Calculated properties

ordered LaAs0.5Sb0.5 [R-3m, #166] was studied in OFR2, where its electronic DOS in a window of about ±0.4 eV centered on the Fermi energy equals 0.155 states/eV per atom.

Ac2MgO4 [I4/mmm, #139] was studied in SOGGA, where its orientationally averaged effective hole mass (harmonic average) equals 1.501 m_e.

MgZnSe2 [Pmc21] was studied in PBEsol, where its volume equals 24.2 Å³ per atom.

Lu substituting for Sc in Sc2Mn3Al [R-3m] (1 in 8) was studied in r2SCAN+SOC, where its electronic DOS in a window of about ±0.4 eV centered on the Fermi energy equals 0.847 states/eV per atom.

A neutral Pd vacancy (9-fold site) in Pd3Se [P1, #1] (32 atoms/cell) was studied in r2SCAN+rVV10, where its electronic DOS in a window of about ±0.4 eV centered on the Fermi energy equals 0.482 states/eV per atom.

Within r2SCAN, substitutional Sn on the Cr site in hexagonal chromium disilicide (site fraction 1/9) is found to have a lattice constant a of 4.460 Å, a cell length c of 6.391 Å, a ⟨d⟩ from the doped site to its 10 NNs of 2.668 Å and a relative change in mean atomic volume of 6.048 %.

A neutral Te antisite on the Sn site (next to 6 Te) in HfS2SnTe2 [P3m1, #156] (36 atoms/cell) was studied in HISS, where its electronic DOS in a window of about ±0.4 eV centered on the Fermi energy equals 0.201 states/eV per atom.

A neutral Zr vacancy (site 2 of 2) in Zr3In [I4/mmm] (36-atom cell, Zr-rich) was studied in BEEF-vdW (remark: doubtful: it includes the strain energy of another functional's geometry), where its E_f equals 2.04 eV.

Within PBEsol, the (100) surface of Co2Ni3Cu2 [I4mm] (6.1 Å film) is found to have a work function φ of 4.57 eV.

Within r2SCAN+rVV10, a neutral Zn vacancy in CaInZn [P31m, #157] (27 atoms/cell) is found to have an electronic DOS in a window of about ±0.4 eV centered on the Fermi energy of 0.480 states/eV per atom.

FeNiPdPt [R3m, #160] was studied in PBEsol, where its longitudinal sound speed in the polycrystalline material equals 5.136 km s⁻¹, its polycrystalline transverse sound velocity equals 2.675 km s⁻¹ and its Debye temperature derived from elastic moduli equals 377.8 K.

B4Ni [R-3m, #166] was studied in PBEsol+DMFT, where its maximum long-time d-shell magnetic moment in the paramagnetic phase equals 0.035 Bohr magnetons and its max. d-shell μ_inst equals 1.051 Bohr magnetons.

Within r2SCAN+rVV10, the (110) Al5CoMn4 surface [P4/mmm, #123] (t_film = 7.8 Å) is found to have a net spin moment of 1.37 Bohr magnetons per atom.

Within HSE06+D3, a 2D form of ClH2La [R-3m, #166] (number of layers: 1) is found to have a vertical distance between the top and bottom atoms of 7.067 Å and a lattice constant a of 3.985 Å.

Within PBEsol, the (010) surface of NbVO5 [P21/m] (7.4 Å film) is found to have an ionization energy of 6.80 eV.

Within MACE-MPA-0 (machine-learned potential), the (110) AsSn3Te2 surface [I4/mmm, #139] (t_film = 12.1 Å) is found to have a surface formation energy of 0.15 J m-2.

Within HSE06, the (11-20) InS2Sc surface [R-3m, #166] (t_film = 5.5 Å) is found to have an average distance from each atom to its closest neighbor of 2.640 Å, a height difference between the highest and lowest nuclei in the film of 4.235 Å and a minimum distance between any two atoms of 2.420 Å.

Within PBEsol, substitutional Al on the Sn site (6-fold site) in Co2CuSn2 [Pmma, #51] (with 12.5% aluminum) is found to have an electronic DOS in a window of about ±0.4 eV centered on the Fermi energy of 0.723 states/eV per atom, a spin polarization around the Fermi energy of -11.73 %, a total magnetic moment per cell of 2.419 Bohr magnetons and a maximum atom-resolved spin moment of 0.411 Bohr magnetons.

Within r2SCAN, Cu3Au-type Ni3Sn is found to have a ν (Hill average) of 0.297, a longitudinal sound speed in the polycrystalline material of 5.579 km s⁻¹, a polycrystalline transverse sound velocity of 2.997 km s⁻¹ and a Debye temperature derived from elastic moduli of 428.3 K.

Substitutional Sc on the Mo site (site 1 of 2) in ordered W0.5Mo0.5S2 [Cm, #8] (site fraction 1/6) was studied in r2SCAN+D3(BJ), where its lattice constant a equals 5.555 Å, its lattice parameter b equals 3.207 Å, its cell length c equals 24.47 Å, its ⟨d⟩ from the doped site to its 6 NNs equals 2.507 Å and its relative change in mean atomic volume equals 1.168 %.

Fe12Pd3Pt [Im-3m, #229] was studied in EAM (force field), where its bulk modulus B_0 equals 144 GPa.

Within r2SCAN, the (100) CCr2Sc2Si2 surface [C2/m, #12] (t_film = 8.5 Å) (remark: doubtful) is found to have a work function φ of 3.62 eV.

Within HSE06, Fe2Si (diiron silicide) [P-3m1, #164] is found to have a theoretical bandgap of 0.00 eV.

Within HSE06, neutral Ar at an interstitial site in Ir6LaSn4 [P-6m2, #187] (33 atoms per supercell, pure elements as reference) (remark: doubtful: it includes the strain energy of another functional's geometry) is found to have an E_f of 7.73 eV.